DFT results

crystal, space group, method, remark, result
Ca2Mo3O8, P63mc, r²SCAN+U, -, volume per atom 13.8 Å^3/atom
Hg3Se2F2, I213, DFT (r2SCAN), -, energy spacing of the two uppermost valence bands 0.03 eV
orthorhombic Sr2HgSbP, Cmc21, r²SCAN+rVV10 shifted to the HSE06 gap, -, n(0) 3.44; ion-clamped dielectric constant 11.8; index of refraction at 589 nm 3.90; birefringence Δn at long wavelengths 0.401; birefringence value (Δn) at λ = 589 nm 0.578; threshold energy for direct absorption of 1 per micrometer 0.67 eV
langbeinite K2Ni2(SO4)3, -, hybrid DFT (HSE06), -, calculated bandgap 5.54 eV
Ra2CeAg5S6, C2/m, DFT (r2SCAN), -, E above hull 0.0 meV per atom; E_coh 4.00 eV atom⁻¹; ρ 6.40 g/cm^3; formation energy E_f calculated with spin–orbit coupling (SOC) -1.213 eV atom⁻¹
triclinic Li4Ti3V3Sb2O16, P1, r²SCAN+U, -, E above hull 65 meV per atom; ρ 4.26 g/cm^3; formation energy E_f calculated with spin–orbit coupling (SOC) -2.514 eV atom⁻¹
monoclinic RbNaTiO3, C2/c, r²SCAN shifted to the HSE06 gap, -, n(0) 1.80; ion-clamped dielectric constant 3.25; index of refraction at 589 nm 1.83; birefringence Δn at long wavelengths 0.091; birefringence value (Δn) at λ = 589 nm 0.096; Abbe number 36
tetragonal ZrPd3Zn2, P4/mmm, DFT (r2SCAN), -, volume per atom 15.3 Å^3/atom
Pt2Cu2Au3, P-1, DFT (r2SCAN), "metallic, and in good metals electrons carry most of the heat", ratio of bulk modulus to shear modulus 5.30; longitudinal elastic wave velocity (v_l) 3.63 km/s; S-wave velocity V_S 1.41 km/s; v_m 1.60 km/s; characteristic Debye temperature Θ 191 K; theoretical minimum κ_L 0.58 W/(m·K)
Y6NpO12, R-3, DFT (r2SCAN), -, m*_DOS (electrons) 24 m_0; effective conduction band density of states (300 K) 2.9e+21 cm^-3; CB1–CB2 separation within the CBM spin channel 0.00 eV; energy offset to the CBM of the other spin channel 0.09 eV; valence-band density-of-states effective mass 18 m_0; effective density of states for holes at T = 300 K 1.9e+21 cm^-3
RuB4, Pmmn, DFT (r2SCAN), -, zz component of the Ru electric-field-gradient tensor in its principal axis system -6.05 ×10²¹ V/m²; asymmetry parameter η of the Ru EFG tensor 0.67; absolute value of the nuclear quadrupole coupling constant of ruthenium 67.3 MHz; maximum ruthenium nuclear quadrupole resonance (NQR) frequency 18.8 MHz
Ba2InTiSe5, Cmc21, hybrid DFT (HSE06), -, calculated bandgap 2.00 eV